Formula	Case	Functional	Mean bond distance of the stretching bonds [angstrom]
low-cristobalite SiO2(101) (single-silanol coverage: 4.9 nm⁻²)	band of the antisymmetric Si-C stretch of CH3 bonded to Si (mixed with the rock of CH3 bonded to Si; one mode per cell) at the reacting site before the step O-SiMe3* + MgCp2 → O-Mg(C5H5)* + Si(C5H5)Me3 (earlier: SiMe3(NMe2) binds at O-H and loses NMe2 as HNMe2), simulation cell of 1.6 nm²	rev-vdW-DF2	1.871